First-principles data

Task: estimate the r2SCAN+rVV10 result for the reaction Si3H8 → SiH(SiH3)2* + H* on amorphous Al₂O₃ with 7.2 OH/nm² (1.11 nm² surface unit cell) (remark: one patch of a glass that a learned potential made; the slab has a lower form).
Answer: dTS(Si–O) of the bond formed in the reaction 1.73 Å, dTS(H–Al) of the bond formed in the reaction 1.71 Å, Si–H separation at the saddle point for the bond that breaks 2.05 Å and minimum possible magnitude of the transition state's imaginary frequency 67 cm⁻¹

Q: What does r2SCAN+rVV10 give for the reaction O-SiH3* + O3 → O-SiH2(OOOH)* (oxidant's insertion; following O-H* + SiH3(NiPr2) → O-SiH3* + HNiPr2; the grafted Si is bonded to one O of the surface) on SiO₂(101) surface (α-cristobalite) bearing 4.9 OH/nm² as single silanols (surface cell area 1.63 nm²)?
A: The d(Si–O) at the TS (bond formed) is 3.88 Å, the d(H–O) at the TS (bond formed) is 1.35 Å, the transition-state interatomic distance of the Si–H bond broken in the reaction is 1.65 Å and the lower bound on the imaginary mode frequency at the first-order saddle point is 845 cm⁻¹.

Q: What does r2SCAN+rVV10 give for the etch step (*O)2(*SiH)SiH + H2O2(g) → (*O)2SiH(OH) + *SiH(OH) (H2O2 breaking the Si-Si dimer bond; O inserted in two of its back bonds) on silicon (100)-(2×1) with a single hydrogen on each dimer atom (surface unit cell of 1.18 nm²) (remark: its electronic state is in doubt)?
A: The Si-O distance at the transition state (a bond that the reaction forms, shorter of two) is 1.91 Å, the Si-O distance at the transition state (a bond that the reaction forms, longer of two) is 3.26 Å, the O-O interatomic distance at the saddle point, a bond the reaction breaks is 1.81 Å, the Si-Si interatomic distance at the saddle point, a bond the reaction breaks is 2.42 Å and the lower bound for the TS imaginary mode (magnitude) is 420 cm⁻¹.

Task: estimate the r2SCAN+rVV10 result for the etch step (*Ge)2(*GeH)Si(OH) + H2O(g) + H2O(g) → (*Ge)2Si(OH)2 + *GeH2 + H2O(g) (H2O breaking the Si-Ge dimer bond, with a second H2O as the proton's relay) on Si0.5Ge0.5(100)-(2×1), with one H on each dimer atom (at the Si that starts bonded to O at 1.66, Ge at 2.39, Ge at 2.39 and Ge at 2.46 Å, whose 2.46 Å bond breaks, 1.22 nm² cell) (remark: one random arrangement of the alloy).
Answer: Si-O distance at the transition state (a bond that the reaction forms) 1.78 Å, O-H distance at the transition state (a bond that the reaction forms) 1.37 Å, Ge-H distance at the transition state (a bond that the reaction forms) 2.40 Å, O-H distance at the transition state (a bond that the reaction breaks, shorter of two) 0.99 Å, O-H distance at the transition state (a bond that the reaction breaks, longer of two) 1.08 Å and silicon–germanium separation in the transition state for the bond that breaks 3.57 Å